Task: estimate the transition-state theory on HSE06-D3(BJ)//r2SCAN+rVV10 with a ωB97M-V cluster correction result for the reaction O-SiH2(NHtBu)* + NH2 → O-SiH(NHtBu)* + NH3 (hydrogen abstraction by a radical; following O-H* + SiH2(NHtBu)2 → O-SiH2(NHtBu)* + tBuNH2; the grafted Si is bonded to one O of the surface) on α-cristobalite SiO2(101) slab with 4.9 single Si–OH groups per square nanometer of surface (simulation cell of area 1.63 nm²) (remark: not checked against measurements; depends by tenths of an eV on whether the radical is hydrogen-bonded; depends on whether the radical takes a hydrogen bond).
Answer: log10 of the first-order rate constant in s⁻¹ for barrier crossing from the adsorbed state at 300 °C 8.6 and log10 of the first-order rate constant in s⁻¹ for barrier crossing from the adsorbed state at 400 °C 9.3

Task: estimate the r2SCAN meta-GGA result for interstitial Ta in 4H-SiC [P63mc] (4H polytype, charge +3).
Answer: distance from Ta to each of its 4th through 5th closest C neighbors 2.33 angstrom, k_stretch(Ta–C) for the 4th–5th nearest C 4.1 eV/Å², Ta–Si distance (2nd to 3rd nearest Si atoms) 2.43 angstrom, Ta–Si stretching force constant for the 2nd to 3rd nearest Si atoms 12.2 eV/Å², distance from Ta to each of its 4th through 5th closest Si neighbors 2.50 angstrom and k_stretch(Ta–Si) for the 4th–5th nearest Si 10.4 eV/Å²

Task: estimate the r2SCAN meta-GGA result for an O atom (bonded to 2 In, 1 Ga and 1 Zn; to 3 In and 1 Zn without the defect; 1.91 Å from the defect) at an O vacancy (charge +2; the missing O was bonded to 1 In, 1 Ga and 1 Zn; nearest metals Ga at 1.8 Å, Zn at 2.1 Å, In at 2.4 Å, Zn at 3.3 Å and In at 3.4 Å) in amorphous phase of In-Ga-Zn-O with 5:1:3 cation stoichiometry (remark: not checked against measurements; a learned potential made the glass; without the cell's charged background, about 0.2 eV higher per unit of positive charge; with the core hole its sign may differ).
Answer: O 1s binding energy shift in the initial-state approximation, relative to the O mean in the pristine film 0.21 eV and initial-state O 1s core-level binding energy shift relative to the same atom in the defect-free structure 0.19 eV

Task: estimate the r2SCAN meta-GGA result for a suspended 0.74 nm diameter [2-1-10]-oriented nanowire of Al3Cu2 [P-3m1, No. 164] (Al7Cu5 per period, 12 atoms in total) (remark: partly reconstructed from the ideal cut).
Answer: mean bond-length relaxation (d_relaxed − d_ideal)/d_ideal from the ideal cut 0.9 % and max. NW cross-sectional width (nucleus to nucleus) 6.5 angstrom

Q: What does rev-vdW-DF2 give for CH3OH* → CH3O* + H* on Mo(110) precovered with 12.5 CO/nm² (A = 1.12 nm²) (remark: this method missed its lab check on clean surfaces' barriers; any barrier to entering the layer is left out)?
A: The apparent activation barrier, referenced to the gas-phase reactant is 0.05 eV.

Q: What does G0W0@ωB97X-D3(BJ)//ωB97X-D3(BJ) give for gaseous MoCp2H2 (name: bis(cyclopentadienyl)dihydridomolybdenum) (remark: not checked against measurements)?
A: The binding energy of occupied level 7, counted from the highest, with levels of like energy grouped is 12.4 eV, the binding energy of occupied level 8, counted from the highest, with levels of like energy grouped is 13.2 eV, the binding energy of occupied level 9, counted from the highest, with levels of like energy grouped is 13.9 eV, the binding energy of occupied level 10, counted from the highest, with levels of like energy grouped is 13.9 eV, the binding energy of occupied level 11, counted from the highest, with levels of like energy grouped is 17.6 eV and the binding energy of occupied level 12, counted from the highest, with levels of like energy grouped is 18.0 eV.

Q: What does r2SCAN meta-GGA give for a Zn atom (bonded to 3 O and 1 H; to 4 O without the defect; 1.72 Å from the defect) at an O vacancy holding one H (charge +1; as H on metal; the missing O was bonded to 1 Ga and 3 Zn; nearest metals Zn at 1.8 Å, Zn at 1.8 Å, Zn at 2.2 Å, Ga at 2.7 Å and Zn at 3.3 Å) in amorphous phase of In-Ga-Zn-O with 1:1:2 cation stoichiometry (remark: not checked against measurements; a learned potential made the glass; without the cell's charged background, about 0.2 eV higher per unit of positive charge; with the core hole its sign may differ)?
A: The Zn 1s binding energy shift in the initial-state approximation, relative to the Zn mean in the pristine film is 0.41 eV and the initial-state Zn 1s core-level binding energy shift relative to the same atom in the defect-free structure is 0.56 eV.

Task: estimate the r2SCAN+rVV10 result for P42/nmc-phase Hf0.25Zr0.75O2 whose cation sites are 6.25% Mg and whose O sites are 3.12% vacant, the vacancies compensating the dopant (0 GPa, Zr23Hf7Mg2O62 quasirandom supercell, single configuration).
Answer: average dynamical charge of Mg, Born (transverse) 2.26 e, average dynamical charge of Zr, Born (transverse) 5.33 e, average dynamical charge of Hf, Born (transverse) 5.23 e and average dynamical charge of O, Born (transverse) -2.64 e

Task: estimate the r2SCAN ΔSCF on r2SCAN+rVV10 geometries result for a C atom (in C2H6Al; bonded to 3 H and Al; C-Al 2.00 Å) of the adsorbed product of the step O-H* + AlMe3 → O-AlMe2* + CH4 on hydroxylated β-Ga2O3(010), with 5.8 terminal OH and 5.8 bridging OH per nm² (coverage 0.73 per nm²) (remark: its lab check passed, but had no case like this; the product may have lower forms).
Answer: C 1s core ionization energy (relative to the vacuum level of the surface with no adsorbate, calibrated using one experimental peak) 287.64 eV

Task: estimate the r2SCAN+rVV10//rev-vdW-DF2 result for the reaction Ni(tmeda)Cl2* → Ni(tmeda)Cl* + Cl* on Ni/Si-terminated NiSi(111) precovered with 2.6 Si per nm² (1.54 nm² cell, tmeda: tetramethylethylenediamine) (remark: the same calculation in rev-vdW-DF2 missed its lab check on clean surfaces' barriers; the surface itself rearranges; may be bound too weakly, as this method favours another spin; further bonds break past the saddle).
Answer: apparent activation barrier, referenced to the gas-phase reactant -1.34 eV

Task: estimate the r2SCAN+rVV10 result for the band of the symmetric Al-F stretch of F bonded to two Al (mixed with the skeletal bend at Al bonded to three F and three O; one mode per cell) on fluorinated α-Al2O3(0001), with 15.3 bridging F per nm² (1.4 nm² cell) (remark: less sure, as it couples to atoms that were held).
Answer: band composition (share of the assigned motion) 73 %

Q: What does PBE0-D3(BJ)/SMD//B3LYP-D4 give for the Si-N cleavage reaction in the SiN_x wet etch by aqueous H3PO4 (model cluster SiF3-NHSi(OH)3) (explicit solvation by 3 further H2O, 1 mol dm⁻³ etchant, by an associative mechanism) (remark: this method missed its lab check)?
A: The ΔG(isolated reactants → H-transfer TS4) at 25 °C is -21.2 kJ/mol, the Gibbs free energy of the fourth intermediate (adduct) relative to the separated reactants at 25 °C is -20.8 kJ/mol, the ΔG(TS5, Si-N breaking) at 25 °C relative to separated reactants is 4.7 kJ/mol and the Gibbs free energy of the product complex relative to the separated reactants at 25 °C is -39.9 kJ/mol.

Task: estimate the ωB97M-V/SMD//B3LYP-D4 result for the second intermediate in the aqueous oxidation of the Ge-Si bond of Ge(OH)F2-SiH3 (a cluster model of SiGe) by peracetic acid (3 further explicit waters, etchant at 1 mol/L, multistep oxidation; at this point: with the bond broken and nothing in its place).
Answer: IAO charge on the central Ge atom 0.99 e and intrinsic atomic orbital (IAO) charge of the departing silicon 1.01 e

Task: estimate the rev-vdW-DF2 result for the Langmuir–Hinshelwood step WCl6* + BH2* → WCl5* + BH2Cl* on W(110) (remark: this method missed its lab check; only an estimate, as no saddle converged; further bonds break past the saddle).
Answer: ETS − EIS, with the reactants adsorbed separately as the initial state 0.04 eV

Q: What does HSE06 on r2SCAN geometries give for an O atom (bonded to 2 In and 2 Zn; 2.95 Å from the defect) at an O vacancy (charge +2; the missing O was bonded to 2 In and 2 Zn; nearest metals Zn at 2.2 Å, In at 2.5 Å, Zn at 2.6 Å, In at 2.6 Å and Zn at 3.3 Å) in amorphous indium zinc oxide with an atomic In:Zn ratio of 1:2 (remark: such values missed their lab check; a learned potential made the glass)?
A: The NQCC C_Q for ¹⁷O is -2.72 MHz.

Task: estimate the DD-RSH-CAM result for a Se atom occupying a F lattice site (Se_{F}) in alpha-aluminum fluoride (remark: this method missed its lab check).
Answer: lower end of the stable charge-state range -1 e